Simulation summary

At the SOGGA level, a neutral Cu-on-Zn antisite defect (site 1 of 3) in AlZn4Cu3Y2 (No. 115) (40-atom simulation cell) shows a density of states N(E) averaged over approximately E_F ± 0.4 eV of 0.550 states/eV per atom. At the GGA-PBEsol level, PdHf15N16 (No. 42) shows an a-axis lattice constant of 9.013 Å, a cell parameter along the b axis of 12.77 Å and a c-axis lattice parameter of 12.81 Å.